First-principles data

Ca3PtPd2Ni6 in C2/m, Ag replacing Ni, sublattice concentration 1/18 | r2SCAN | substitution energy 0.2 eV
MoO2Cl2, F substituting for O (site 2 of 2) in a sheet, 1 in 8 | PBEsol | substitution energy -0.6 eV
Ba2OTe in P4/nmm, Sb substituting for Te, 25% Sb | HSE06 | cell spin magnetic moment 1 μB
FrLiPo (100) surface in P4/nmm, 10.3 Å thick film | HSE06 | average nearest-neighbor distance 3.144 Å | film thickness measured between the outermost atomic centers 8.267 Å | shortest interatomic distance 2.840 Å
Ag7Sn3 in C2/m | GAM | formation energy from the elements 0.0 eV/atom
BaIn4Ge2 (001) surface in P42/mnm, 8.9 Å thick film | HSE06 (remark: doubtful: it includes the strain energy of another functional's geometry) | γ_surf 0.4 J m⁻²
Al2Si2P3Br3 in P31m, atomically thin sheet, 3 ML | r²SCAN+D3(BJ) | average nearest-neighbor distance 2.233 Å | vertical height h between the lowest and highest atoms 18.57 Å | average spacing between neighboring layers 7.333 Å
CrCuAl2 in P4/mmm, neutral Cr vacancy, 32-atom cell, from the pure elements | r²SCAN+rVV10 | formation energy 0.2 eV
potassium dichloroiodate in C2/c, neutral missing Cl atom, cell size N_atoms = 32 | r2SCAN | cell spin magnetic moment 1 μB | maximum site-projected spin moment 0.333 μB
WFePd6 in P4/mmm, Cu substituting for Fe, 1 in 4 | PBEsol | DOS near E_F (about ±0.4 eV) 0.799 states/eV per atom | spin polarization P close to the Fermi level -39.20 % | cell spin magnetic moment 13.03 μB | maximum site-projected spin moment 3.379 μB
Al2O3 in Pbcn, V substituting for Al, 1 in 16 | PBEsol | cell spin magnetic moment 2 μB
Y3FeAl3Sn2 (10-10) surface in P-62m, 18.6 Å thick film | PBEsol | work function Φ 3.5 eV
Mg3Ru2PtSn3 (10-10) surface in P-62m, 19.4 Å thick film | BEEF-vdW | computed band-gap energy 0.0 eV
Nb6VPd in I4/mmm, Cu replacing Pd, sublattice concentration 1/4 | r2SCAN | DOS near E_F (about ±0.4 eV) 1.015 states/eV per atom
Hf2NbTi2C5 in R-3m, V substituting for Ti, 1 in 8 | r²SCAN+SOC (remark: doubtful: it includes the strain energy of another functional's geometry) | substitution energy 1.3 eV
Pt2NiZn in P4/mmm, neutral missing Zn atom, 32-atom cell, chemical potentials of the pure elements | PET-OMat-S (machine-learned potential) | formation energy 2.1 eV
Zr2FeSi2 (100) surface in P4/mbm, 6.1 Å thick film | LDA | work function Φ 3.8 eV
Ge4SSe2Te in Pm | r²SCAN+rVV10 | a-axis lattice constant 9.134 Å | lattice constant b 3.843 Å | c 11.97 Å | mass density 5.197 g cm⁻³ | average nearest-neighbor distance 2.529 Å | β (conventional cell) 112.3 degrees
rhombohedral indium monoselenide, Au replacing Se (site 2 of 2), sublattice concentration 1/14 | r²SCAN+D3(BJ) | a-axis lattice constant 4.018 Å | c 24.72 Å | mean distance between the dopant and its 3 nearest neighbours 2.737 Å | relative variation of the volume per atom -2.863 %
Cu7Zn in Fm-3m, neutral missing Cu atom (next to 10 Cu and 2 Zn), cell size N_atoms = 32 | r2SCAN | DOS near E_F (about ±0.4 eV) 0.291 states/eV per atom
VMo (111) surface in Fd-3m, 10.5 Å thick film | PBEsol | γ_surf 3.4 J m⁻²
Y2Sc5InN8 in P4/mmm, neutral In-on-Sc antisite defect (site 2 of 2), 32-atom cell, chemical potentials of the pure elements | r²SCAN+D3(BJ)-ATM | formation energy 4.6 eV
rocksalt scandium monoselenide | BEEF-vdW (remark: doubtful: it includes the strain energy of another functional's geometry) | formation energy from the elements -1.5 eV/atom
TlO3Cl in R3m | GW (G0W0@r²SCAN) | computed lowest direct bandgap 6.529 eV